Computed values

crystal & system & method & remark & areal density of Zr(film)–Ti(electrode) contacts [per nm²] & shortest Zr(film)–Ti(electrode) distance [Å] & mean interfacial bond length between film Zr and electrode Ti [Å] \\
\hline
short-circuited metal/insulator/metal stack of monoclinic P21/c ZrO2(001) with N-terminated TiN(111) contacts on both sides & 8 cation planes thick, clamped to the polar phase's lattice, twofold axis a along the polar phase's long axis, rock-salt TiN strained to fit the film, abrupt single-domain model, at the wider of its two interfaces & r²SCAN+rVV10 & not checked against measurements; the film didn't stay uniform, so its phase and any polarization are only the starting ones; an electrode reconstructed; the film reconstructed here & 16.3 & 2.99 & 3.51 \\